{"formula": "ionizing collision of an electron with a free As(O)H molecule producing AsO + H⁺ + 2e", "xc": "r2SCAN-D4//ωB97X-D3(BJ)", "remark": "not checked against measurements", "thermochemical threshold Eth(0 K) [eV]": 16.04}
{"formula": "NiSi2 (nickel disilicide)", "sg": "Fm-3m, No. 225", "case": "unsupported (111) film with a thickness of 0.93 nm, made, slab of 9 atomic planes cleaved to leave Si 0.78 Å above the underlying Ni plane on each face, conduction along [10-1] at 300 K", "xc": "PBEsol on rescaled r2SCAN geometries", "remark": "not checked against measurements", "Sharvin conductance per width GSh/W at a Fermi-level offset of -0.2 eV [G₀/nm]": 5.32, "Sharvin conductance per width GSh/W at a Fermi-level offset of -0.1 eV [G₀/nm]": 5.51, "Sharvin conductance per width GSh/W at a Fermi-level offset of +0.1 eV [G₀/nm]": 9.49, "Sharvin conductance per width GSh/W at a Fermi-level offset of +0.2 eV [G₀/nm]": 9.83}
{"formula": "H_i defect in amorphous In-Ga oxide, cation ratio In:Ga = 1:2", "xc": "HSE06 (relaxed in HSE06)", "remark": "a learned potential made the glass; not checked against measurements; in r2SCAN it would probably ionise first at some sites", "lowest single-hop barrier, standard deviation over sites (q = -1, H moves among the metals) [eV]": 0.36}
{"formula": "α-cristobalite SiO2(101) with 4.9 single Si-OH groups per nm²", "case": "reaction O-Ru(EtCp)* + H2O + H2O → O-Ru(OH)* + EtCpH + H2O (co-reactant's ligand exchange; following O-H* + Ru(EtCp)(dmpd) → O-Ru(EtCp)* + Hdmpd; the grafted Ru is bonded to one O and one OH of the surface; dmpd = 2,4-dimethylpentadienyl), 1.63 nm² supercell", "xc": "r2SCAN+rVV10", "remark": "this method missed its lab check on barriers; a lower path may exist; a spin crossing wasn't calculated", "activation energy with respect to the adsorbed reactant [eV]": 1.37, "ΔE‡ measured from the infinitely separated reactants [eV]": -0.33}
{"formula": "cyclic CH(O)CHCHCHCHCH adsorbed on the Rh(211) surface", "xc": "rev-vdW-DF2", "nearest surface Rh distance from adsorbate O [Å]": 1.95, "nearest surface Rh distance from adsorbate C [Å]": 2.13, "O–C bond distance in the adsorbate [Å]": 1.42, "length of the longest C-C bond within the adsorbed species [Å]": 1.52}
{"formula": "otherwise hydrogen-terminated Si(001) 2x1 surface with non-rebonded SB-type steps", "case": "reaction GeCl2(g) → GeCl2* (addition to dangling bonds; the Ge atom bridges the two sites) at two neighbouring atoms of a step's edge (bare Si and bare Si), 4.73 nm² supercell", "xc": "RPBE//r2SCAN+rVV10", "remark": "not checked against measurements; its electronic state is in doubt; one of the step's bonds has already formed", "adsorption energy before reaction, E(adsorbed) − E(separated) [eV]": -0.41}
{"formula": "Pca2₁ HfO2 with 3.12% Mg on cation sites, compensated by vacancies on 1.56% of O sites", "case": "(111) film with εxx = εyy = -1% in the film plane, one Hf31MgO63 SQS supercell, homogeneous reversal via space group Pbcm, O atoms traversing the cation planes", "xc": "DFT-LDA", "remark": "the same calculation in r2SCAN+rVV10 missed its lab check; real films switch at far lower fields", "intrinsic Ec from the steepest slope of the path (forward) [MV/cm]": 20.0, "theoretical intrinsic coercivity from the steepest slope of the polarization-reversal path, backward [MV/cm]": 18.9}
{"formula": "Pca2₁ HfO2 with 3.12% Ba on cation sites, compensated by vacancies on 1.56% of O sites", "case": "ε = +2% (biaxial), (001) film, Hf31BaO63 SQS supercell, uniform P reversal, spacer and polar layers trading places", "xc": "r2SCAN+rVV10", "V/N_cation at the transition state [Å³]": 34.62, "theoretical E_gap (at the transition state) [eV]": 4.39}
{"formula": "nonpolar orthorhombic Pbcn polymorph of HfO2 at cation fractions of 6.25% In and 6.25% Ta", "case": "zero pressure, one Hf28In2Ta2O64 SQS", "xc": "DFT (PBEsol)", "remark": "not checked against measurements", "minimum pseudocubic lattice parameter [Å]": 4.896, "intermediate pseudocubic lattice parameter [Å]": 5.200, "longest pseudocubic lattice constant [Å]": 5.724}
{"formula": "gaseous AlMe(SH)", "case": "name: methyl(sulfanyl)aluminium", "xc": "ωB97X-D3(BJ)", "Al–C distance [Å]": 1.964, "Al–S distance [Å]": 2.197, "angle between the Al–C and Al–S bonds [degrees]": 115}
{"formula": "one adsorbed Ru atom on a (110)-oriented Mo substrate compressed by 1.5% along both in-plane directions", "xc": "r2SCAN+rVV10", "remark": "this method missed its lab check on metal adatoms", "E_ads (vs. isolated atom, negative = bound) [eV]": -6.196}
{"formula": "gaseous WF3Cl⁻", "case": "doublet, anion of: chlorotrifluorotungsten", "xc": "B2GP-PLYP-D3(BJ)//ωB97X-D3(BJ)", "ΔEel(doublet → quartet) [eV]": 0.17}
{"formula": "trigonal tellurium", "sg": "P3121, No. 152", "case": "substitutional oxygen atom", "xc": "DD-RSH-CAM", "remark": "an unsure finite-size correction; a charge may not be stable; spin-orbit coupling matters here, and is left out; this method missed its lab check", "ε(0/2−) − Ev [eV]": 0.36, "Ec − ε(0/2−) [eV]": 0.09}
{"formula": "aqueous equilibrium [Zr(OH)4(H2O)2] + HSO3⁻ + H⁺ ⇌ [Zr(SO3)(OH)2(H2O)4]", "case": "ligand, in any protonation state: sulfite", "xc": "r2SCAN-D4/SMD//B3LYP-D4 with 12 explicit outer waters", "remark": "not checked against measurements, and ωB97M-V/SMD's mean absolute error on binding constants is 1.8 log units", "log_10 K (25 °C)": 8.0}
{"formula": "gas-phase reaction Cd(OMe)2 → CdH(OMe) + HCHO", "xc": "ωB97M-V//PBE0-D3(BJ)", "remark": "not checked against measurements", "enthalpy of reaction at 298 K [kJ mol⁻¹]": 62.0, "ΔGr at 298 K and 1 bar [kJ mol⁻¹]": 18, "ΔGr at 500 K and 1 bar [kJ mol⁻¹]": -13, "ΔGr at 700 K and 1 bar [kJ mol⁻¹]": -45}
{"formula": "O on Se's site in free-standing monolayer GeSe (puckered)", "xc": "rev-vdW-DF2", "remark": "one charge is never the lowest in HSE06 (negative U); such values missed their lab check", "ε(0/−) − Ev [eV]": 1.56, "Ec − ε(0/−) [eV]": -0.37, "(0/-1) transition level referenced to vacuum [eV]": -3.16}